First-principles data

[DFT-r2SCAN] As₂CoNiSr [#119]: states at the Fermi level = 0.52 per eV per atom
[DFT-r2SCAN] NbAuAl [P-6m2]: states at the Fermi level = 0.64 per eV per atom
[DFT-r2SCAN] CoHf₆Zn₅ [#71]: states at the Fermi level = 0.47 per eV per atom
[DFT-r2SCAN] V2Ni9Zn [P4/mmm]: states at the Fermi level = 0.21 per eV per atom
[DFT-r2SCAN] BaIn₅Pd₂ [#71]: states at the Fermi level = 0.29 per eV per atom
[DFT-r2SCAN] Sr2PtAgAl4 [Amm2]: states at the Fermi level = 0.43 per eV per atom
[DFT-r2SCAN] Ge₄Ir₃PtY₂ [#115]: states at the Fermi level = 0.34 per eV per atom
[DFT-r2SCAN] LiCaGa4 [P-6m2]: states at the Fermi level = 0.37 per eV per atom
[DFT-r2SCAN] GeHfNi [#62]: states at the Fermi level = 0.12 per eV per atom
[DFT-r2SCAN] ordered Ba₁.₅Sr₀.₅Ga [#26]: states at the Fermi level = 0.97 per eV per atom
[DFT-r2SCAN] Co₃Sb₄U₃ [#220]: states at the Fermi level = 0.37 per eV per atom
[DFT-r2SCAN] CdGd₂In₂LaMg₃ [#38]: states at the Fermi level = 0.43 per eV per atom
[DFT-r2SCAN] Hf [R-3m]: states at the Fermi level = 0.87 per eV per atom
[DFT-r2SCAN] Ca3Pd5Al6 [Pmmn]: states at the Fermi level = 0.44 per eV per atom
[r²SCAN+rVV10] AgAuTe2Se2 [P2/c]: states at the Fermi level = 0.050 per eV per atom
[DFT-r2SCAN] La2YMnS5 [Cmc21]: states at the Fermi level = 0.28 per eV per atom
[DFT-r2SCAN] B₆Fe₂Y [#71]: states at the Fermi level = 0.23 per eV per atom
[DFT-r2SCAN] CuFe₄Pt₅ [#123]: states at the Fermi level = 0.59 per eV per atom
[DFT-r2SCAN] Ca3MgNi8 [R3m]: states at the Fermi level = 0.74 per eV per atom
[r²SCAN+rVV10] SiTe₄V₄ [#55]: states at the Fermi level = 0.31 per eV per atom
[DFT-r2SCAN] As₂Ba₂Ir₂N [#2]: states at the Fermi level = 0.43 per eV per atom
[DFT-r2SCAN] C₃Ge₃Ti₄V₂ [#15]: states at the Fermi level = 0.48 per eV per atom
[DFT-r2SCAN] CaN₅Zr₄ [#71]: states at the Fermi level = 0.26 per eV per atom
[DFT-r2SCAN] Au₄Ge₂Sn [#12]: states at the Fermi level = 0.34 per eV per atom
[DFT-r2SCAN] CCoTi₃ [#63]: states at the Fermi level = 0.62 per eV per atom
[DFT-r2SCAN] Pd₂ScZn₂ [#12]: states at the Fermi level = 0.37 per eV per atom
[r²SCAN+rVV10] GeSn₅Te₇ [#12]: states at the Fermi level = 0.45 per eV per atom
[DFT-r2SCAN] B₄IrRh₅ [#12]: states at the Fermi level = 0.47 per eV per atom
[DFT-r2SCAN] Mo₃NZn₂ [#213]: states at the Fermi level = 0.54 per eV per atom
[DFT-r2SCAN] At₄EuO₁₂Pd [#5]: states at the Fermi level = 0.32 per eV per atom
[DFT-r2SCAN] Ca₃InZn₂ [#123]: states at the Fermi level = 0.52 per eV per atom
[DFT-r2SCAN] IrSbV₆ [#200]: states at the Fermi level = 1.03 per eV per atom